## ordered PbS0.8Se0.2 (space group I4/mmm, No. 139)
LDA results
remark: without LO-TO splitting
highest phonon wavenumber at q = 0 (without LO–TO splitting): 222 cm⁻¹

## C1 Hf3 N3 Ti1 (space group P4mm, No. 99)
PBE results
remark: without LO-TO splitting
highest phonon wavenumber at q = 0 (without LO–TO splitting): 603 cm⁻¹

## ordered NbAs0.5P0.5 (space group Imm2, No. 44)
PET-OMat-S (machine-learned potential) results
remark: without LO-TO splitting
highest phonon wavenumber at q = 0 (without LO–TO splitting): 358 cm⁻¹

## ordered Sc0.8Al0.2N (space group C2/m, No. 12)
PET-OMat-S (machine-learned potential) results
remark: without LO-TO splitting
highest phonon wavenumber at q = 0 (without LO–TO splitting): 647 cm⁻¹

## Ge1 Pt2 Si1 Ti2 (space group R3m, No. 160)
PBEsol results
remark: without LO-TO splitting
highest phonon wavenumber at q = 0 (without LO–TO splitting): 325 cm⁻¹

## hafnium tantalum selenide (HfTaSe4) (space group P2/m, No. 10)
LDA results
remark: without LO-TO splitting
highest phonon wavenumber at q = 0 (without LO–TO splitting): 245 cm⁻¹

## TiSiO4 (space group Cmmm)
rigid-ion Morse (force field) results
remark: without LO-TO splitting
highest phonon wavenumber at q = 0 (without LO–TO splitting): 953 cm⁻¹

## RhCo2 intermetallic (space group P-3m1, No. 164)
SevenNet-0 (machine-learned potential) results
remark: without LO-TO splitting
highest phonon wavenumber at q = 0 (without LO–TO splitting): 314 cm⁻¹

## WAlN2 (space group P3m1)
PBEsol results
remark: without LO-TO splitting
highest phonon wavenumber at q = 0 (without LO–TO splitting): 771 cm⁻¹

## Cd1 Hg1 S1 Te1 (space group R3m, No. 160)
PBEsol results
remark: without LO-TO splitting
highest phonon wavenumber at q = 0 (without LO–TO splitting): 258 cm⁻¹

## PdNiSi2 (space group P21/m)
MACE-MPA-0 (machine-learned potential) results
remark: without LO-TO splitting
highest phonon wavenumber at q = 0 (without LO–TO splitting): 352 cm⁻¹

## ordered Sb2Se1.5Te1.5 (space group C2/m, No. 12)
PET-OMat-S+D3(BJ) (machine-learned potential) results
remark: without LO-TO splitting
highest phonon wavenumber at q = 0 (without LO–TO splitting): 184 cm⁻¹